Crystal, Symmetry, System, Theory, Remark, Result, experimental value
WCo4NiSi9, R3m, "neutral Si vacancy (site 2 of 9), 45-atom cell", GGA-PBEsol, -, electronic DOS in a window of about ±0.4 eV centered on the Fermi energy 0.363 states/eV per atom, -
Ba2 Se4 Si1, P21/m, -, DD-RSH-CAM, -, computed maximum gap around the Fermi energy 3.863 eV; computed E_LUMO − E_HOMO 3.863 eV, -
Al1 Ca1 Pt1, Pbcm, "(010) surface, 11.3-Å-thick slab", GGA-PBEsol, -, surface energy per unit area 1.5 J m⁻², -
La3MnGa3Ge2, P-62m, "(10-10) surface, 6.2 Å film", GGA-PBEsol, not the ground state, electronic DOS in a window of about ±0.2 eV centered on the Fermi energy 0.765 states/eV per atom; spin polarization P close to the Fermi level -41.98 %; maximum local spin moment 2.828 μB, -
Cd2 Ra1 Sb2, P-3m1, -, PET-MAD-S 1.6 (machine-learned potential), -, heat of formation -0.6 eV atom⁻¹, -
In2 S1 Te1, -, "neutral Te vacancy in a sheet, calculated in a cell of 36 atoms", GGA-PBEsol, doubtful, valence band maximum below the vacuum level 5.8 eV, -
Br1 Cl1 O2 Sc2, Pmm2, "atomically thin sheet, number of layers: 2", r²SCAN+D3(BJ), doubtful, CBM depth below vacuum 4.1 eV, -
Mg2Au3Bi, P4/mmm, -, r²SCAN+SOC, doubtful: it includes the strain energy of another functional's geometry, heat of formation -0.3 eV atom⁻¹, -
Cs4 Cu1 K1 O2 Se1, P4/mmm, "Se-site I, 1/4 substitution", HSE, -, substitutional energy 0.5 eV, -
Mo4 N5 Ta1, Amm2, "neutral N interstitial, calculated in a cell of 50 atoms", HSE, -, electronic DOS in a window of about ±0.4 eV centered on the Fermi energy 0.386 states/eV per atom, -
S1 Se1 Sn2, Pmc21, -, HSE06@PBE, -, computed E_gap 0.8 eV, -
Tl2Cr2PbO8, R-3m, "neutral Cr-on-Tl antisite, 26-atom cell", r²SCAN, doubtful, maximum local spin moment 2.310 μB, -
Al3 Cr1 La2, P63/mmc, -, MACE-MPA-0 (machine-learned potential), -, bulk modulus B 65 GPa, -
Cd3 Mg2 S4 Se1, R3m, "Cd-site Mn (site 3 of 3), 8.33% Mn doping", PBEsol+DMFT, -, maximum PM-phase persistent d-shell moment 4.806 μB; highest instantaneous on-site magnetic moment of the d electrons 4.826 μB, -
Ni4 Pt5, I4/mmm, "(110) surface, 11.3-Å-thick slab", r²SCAN, -, magnetization M 0.6 Bohr magnetons per atom, -
I2 Mg2 Se1, P-3m1, -, rVV10, -, bulk modulus B 27 GPa, -
Mg3 Ni7 Rh1 Y1, Cm, "Mg-site Cd (next to 1 Mg, 9 Ni, 3 Rh and 3 Y), 1/9 substitution", r²SCAN, -, electronic DOS in a window of about ±0.4 eV centered on the Fermi energy 0.905 states/eV per atom, -
Sc3Te4, Pbam, "S substituting for Te (4-fold site), 1 in 16", GGA-PBEsol, -, substitutional energy -1.0 eV, -
Ba3 Bi4 In2, C2/m, -, GGA-PBEsol, -, atomic volume 37 Å³/atom, -
Ag1 Cd1 In2 Na1 S6 Zn1, Pm, -, vdW-DF-C09, -, harmonic mean of the directional hole effective masses 0.468 m₀, -
Nb2 Si2 V1, P4/mbm, "neutral Nb vacancy, 30-atom supercell, referenced to the pure elements", r²SCAN+SOC, -, defect formation enthalpy ΔHf 2.9 eV, -
La1 S2 Y1, R-3m, "(11-20) surface, 3.9-Å-thick slab", GGA-PBEsol, -, surface energy per unit area 1.2 J m⁻², -
F6 Mn1 Sr1, R-3m, "F-site S, 1/24 substitution", HSE, -, maximum local spin moment 2.781 μB, -
InAs (indium monoarsenide), P42/mnm, "(001) surface, 10.8-Å-thick slab", PBEsol+D3(BJ), -, CBM depth below vacuum 4.5 eV, "InAs (cubic, F-43m): electron affinity 4.9 eV"
Co5 Ga6 Ni1, -, "thin (010)-oriented layer, thickness ≈ 12 Å, indexed as {110} in the underlying cubic cell, Ru substituted for the outermost Co", GGA-PBEsol, -, avg. NN distance rNN 2.457 angstrom; separation of the outermost nuclei along the surface normal 10.85 angstrom; shortest interatomic distance between a substituted site and the remainder of the film 2.460 angstrom, -
Mg1 Ti1 Zn2, Fm-3m, "(110) surface, 6.7-Å-thick slab", mBEEF, -, electronic DOS in a window of about ±0.2 eV centered on the Fermi energy 0.669 states/eV per atom, -
Nb2 Ru1 Te4, C2/m, "(110) surface, 10.6-Å-thick slab", r²SCAN+SOC, -, work function φ 4.7 eV, -
Cu2GeSSe2, Imm2, -, mBEEF, -, electronic DOS in a window of about ±0.2 eV centered on the Fermi energy 0.154 states/eV per atom, -
H4 Pd1 Rb2, P42/mnm, "(100) surface, 14.5-Å-thick slab", r²SCAN+D3(BJ), -, computed lowest direct band-gap energy E_dir 3.200 eV, -
W10GeSi5, C2, "Ga substituting for Si (next to 2 Ge and 8 W), 1 in 10", r²SCAN, -, electronic DOS in a window of about ±0.4 eV centered on the Fermi energy 0.506 states/eV per atom, -
Co2 Fe3 Mn1 Si1 Sn1, P-4m2, -, PBEsol+DMFT, -, maximum PM-phase persistent d-shell moment 2.838 μB; highest instantaneous on-site magnetic moment of the d electrons 3.150 μB, -
As2 O2 S1, C2, -, HSE06+BSE, -, n at 589 nm including e–h interaction 2.573, -